Calculated properties

| crystal | space group | system | functional | result | observed |
|---|---|---|---|---|---|
| SnSi₂ | P3m1 | -3.6% biaxial strain in the (0001) plane | PBE | lattice parameter a 3.952 Å; c-axis lattice parameter 21.13 Å; calculated density 4.065 g/cm3; mean nearest-neighbour (NN) spacing 2.454 Å; shortest Si–X distance (X in the first shell) 2.364 Å; maximum distance from Si to its first-shell neighbors 2.625 Å | - |
| CaCoMnO₄ | Pnma | - | PBE+U | lattice parameter a 9.150 Å; b-axis length 3.135 Å; c-axis lattice parameter 10.53 Å | - |
| Fe₃Co₃Pd₂Ni₄ | Cm | +2.4% uniaxial strain along [100] | PBEsol | lattice parameter a 4.470 Å; b-axis length 7.514 Å; c-axis lattice parameter 8.346 Å; calculated density 9.529 g/cm3; mean nearest-neighbour (NN) spacing 2.466 Å; shortest Ni–X distance (X in the first shell) 2.447 Å | - |
| hexagonal nickel monosulfide | - | -1.2% biaxial strain in the (11-20) plane | PBEsol | lattice parameter a 3.389 Å; c-axis lattice parameter 5.017 Å; calculated density 5.958 g/cm3; mean nearest-neighbour (NN) spacing 2.315 Å; shortest S–X distance (X in the first shell) 2.315 Å; maximum distance from S to its first-shell neighbors 2.346 Å | unstrained NiS (NiAs type, P63/mmc): density 5.5 g/cm³; unstrained NiS (hexagonal, P63/mmc): a = 9.616 Å |